* NbVMn2 (space group P4/mmm, tetragonal): revTPSS DOS near E_F (about ±0.4 eV) 0.502 states/eV per atom
* K2AlH5 (space group P4/mmm, tetragonal), Pb atom occupying an Al lattice site, sublattice concentration 1/4: DD-PBE0 computed highest occupied to lowest unoccupied eigenvalue gap 1.501 eV, total spin magnetic moment of the cell 0.998 Bohr magnetons, highest spin moment of any atom 0.202 Bohr magnetons